Simulation summary

Task: estimate the RPBE//rev-vdW-DF2 result for HCOOH* → CHOH* + O* on Ru(10$\bar{1}$5) with 0.6 p-cymene molecules per nm² preadsorbed (1.69 nm² cell, cymene: p-cymene) (remark: the barrier may be far too high, as the path may not begin at the reactant's lowest pose; the search may have missed a lower arrangement of the layer).
Answer: reverse barrier referenced to the products adsorbed separately 1.63 eV

Task: estimate the r2SCAN on r2SCAN+rVV10 geometries result for the adsorbed product of the step HfCl4 → HfCl3* + Cl* on 0.5 ML O(3-fold hollow)/W(110)-(2×1) (adsorbate coverage of 0.88 per nm²) (remark: the product may have lower forms).
Answer: adsorbate-modified work function 5.12 eV

Q: What does r2SCAN on r2SCAN+rVV10 geometries give for a surface Cu atom (bonded to 9 Cu, and to N of the adsorbate; 0.2 Å above the adsorbate-free surface's top heavy atom) beside intact adsorbed HNEt2 on bare Cu(111) (coverage 1.14 per nm²)?
A: The Bader charge on Cu in the ground state is 0.16 e and the Bader charge of Cu with the core hole (hole charge included) is 0.66 e.

Task: estimate the HSE06 result for a Ga DB (N_3 back-bonds) with added H, SiO$_{2}$ on polar GaN, near-interface (depth 0.6 Å in the GaN, Ga-polar (0001) face against SiO$_{2}$, interface 1) (remark: one site in one model).
Answer: net spin magnetic moment in charge state 0 0.00 Bohr magnetons